According to transition-state theory on optB88-vdW//r2SCAN+rVV10 (no better than guessing on published processes), the initial uptake of bis(ethylcyclopentadienyl)ruthenium after the inhibitor butylphosphonic acid (100 Pa; a full layer wherever it stays) on clean Ru(0001) vs. AlN(0001) with 75% of the surface Al atoms terminated by NH2 and 25% by NH3 (precursor at 10 Pa) (remark: r2SCAN+rVV10 missed its lab check on sticking probabilities; first steps on ideal surfaces, not a film's selectivity; this approach missed its lab check on selectivity; uptake on AlN may be too low; uptake on Ru(0001) may be too low) has an orders of magnitude by which uptake on Ru(0001) is faster than on AlN at 150 °C of -49.9 and an orders of magnitude by which uptake on Ru(0001) is faster than on AlN at 250 °C of -40.6.